Calculated properties

ZrMo2SiC4 (P3m1), +1% biaxial strain in the (10-10) plane, other dimensions held | PET-OMat-S (machine-learned potential) | lowest optical-branch frequency at the BZ center (negative for an imaginary mode) 86.06 cm⁻¹
SrLu2O4 (Fd-3m) | DFT (r2SCAN) | formation energy -3.60 eV/atom
Sc4S4TeSe (C2/m) | hybrid DFT (HSE06) | formation energy -1.99 eV/atom
MoW3 (Immm), on the lattice of TaW3 | SevenNet-l3i5 (machine-learned potential) | lowest optical-branch frequency at the BZ center (negative for an imaginary mode) 102.3 cm⁻¹
Na2TaBiO6 (R3) | DFT (LDA) (remark: doubtful: it includes the strain energy of another functional's geometry) | formation energy -2.19 eV/atom
Nb4Si3GeSe4 (I-42m) | rVV10 (remark: without LO-TO splitting) | top zone-centre optical mode 450 cm⁻¹
tetradymite (Bi2Te2S) (R-3m), -3% uniaxial strain along [11-20] | r²SCAN+rVV10 | lowest optical-branch frequency at the BZ center (negative for an imaginary mode) 35.84 cm⁻¹
In2Al5P3As4 (R3m) | SCAN+rVV10 | average volume per atom 23.1 Å³/atom
LiCd2GaS4 (I-42m), on the lattice of LiZn2GaS4 | hybrid DFT (HSE06) | computed smallest valence-to-conduction band gap at the same k-point 3.471 eV
Co2CuAl3 (C2/m) | DFT-PBEsol | DOS near E_F (about ±0.4 eV) 0.519 states/eV per atom | near-E_F spin polarization 0.27 % | frequency of the highest optical mode at Γ in the computed cell 378.5 cm⁻¹ | maximum local spin moment 0.249 μ_B
BaTiMnBi2O (Pmmm) | DFT (r2SCAN) (remark: doubtful) | DOS near E_F (about ±0.2 eV) 0.437 states/eV per atom | near-E_F spin polarization 4.97 % | maximum local spin moment 3.836 μ_B
ditantalum silicide (P-3m1) | DFT-PBEsol | lowest optical-branch frequency at the BZ center (negative for an imaginary mode) 117.1 cm⁻¹